{"formula": "chalcopyrite CuGaTe2(110)", "sg": "I-42d, #122", "case": "slab thickness = 6.4 Å", "xc": "MACE-MPA-0 (machine-learned potential)", "specific surface energy [J/m²]": 0.27}
{"formula": "FeVSi2(100)", "sg": "P2_1, #4", "case": "slab thickness = 9.1 Å", "xc": "PET-OMat-S (machine-learned potential)", "specific surface energy [J/m²]": 2.20}
{"formula": "ilmenite-type LiAsO3(11-20)", "sg": "R-3, #148", "case": "slab thickness = 4.8 Å", "xc": "revPBE+D3(BJ)", "remark": "doubtful: it includes the strain energy of another functional's geometry", "specific surface energy [J/m²]": 1.16}
{"formula": "NbW3(010)", "sg": "Cmmm, #65", "case": "slab thickness = 9.0 Å", "xc": "WC", "remark": "doubtful: it includes the strain energy of another functional's geometry", "specific surface energy [J/m²]": 3.35}
{"formula": "HfWN2(11-20)", "sg": "P-6m2, #187", "case": "slab thickness = 8.8 Å", "xc": "PET-OMAD-S (machine-learned potential)", "specific surface energy [J/m²]": 2.40}
{"formula": "MnP-type PdGe(001)", "case": "slab thickness = 9.3 Å", "xc": "PBEsol", "specific surface energy [J/m²]": 1.49}
{"formula": "TiNbO4(100)", "sg": "Cmmm, #65", "case": "slab thickness = 13.2 Å", "xc": "PBE", "specific surface energy [J/m²]": 0.60}
{"formula": "Al4GeO8(001)", "sg": "C2/m, #12", "case": "slab thickness = 15.1 Å", "xc": "rigid-ion Morse (force field)", "specific surface energy [J/m²]": 2.41}
{"formula": "rock-salt HfN(001)", "sg": "Fm-3m, #225", "case": "slab thickness = 13.6 Å", "xc": "PBEsol", "remark": "doubtful: it includes the strain energy of another functional's geometry", "specific surface energy [J/m²]": 1.76}
{"formula": "InBPSb", "sg": "P3m1", "case": "(11-20) surface, 5.8 Å film", "xc": "WC", "remark": "doubtful: it includes the strain energy of another functional's geometry", "specific surface energy [J/m²]": 0.61}
{"formula": "zinc-blende AlP(110)", "case": "slab thickness = 13.6 Å", "xc": "PBEsol", "specific surface energy [J/m²]": 1.00}
{"formula": "bcc Mo(001)", "case": "slab thickness = 12.6 Å", "xc": "PBEsol", "remark": "doubtful: it includes the strain energy of another functional's geometry", "specific surface energy [J/m²]": 3.57, "measured": "Mo (Im-3m): mean surface energy 1.96 J/m² (solid at melting point)"}
{"formula": "Cu2As", "sg": "P4/nmm", "case": "(100) surface, 7.5 Å film", "xc": "PET-OMat-S (machine-learned potential)", "specific surface energy [J/m²]": 0.81}
{"formula": "BaSrZnAs2(11-20)", "sg": "P3m1, #156", "case": "slab thickness = 6.6 Å", "xc": "PBEsol", "specific surface energy [J/m²]": 0.46}
{"formula": "cubic AlAs(110)", "case": "slab thickness = 10.1 Å", "xc": "MACE-MPA-0 (machine-learned potential)", "specific surface energy [J/m²]": 0.66}
{"formula": "InGaN2", "sg": "Pmc21", "case": "(010) surface, 17.5 Å film", "xc": "PBE+D3", "remark": "doubtful: it includes the strain energy of another functional's geometry", "specific surface energy [J/m²]": 1.70}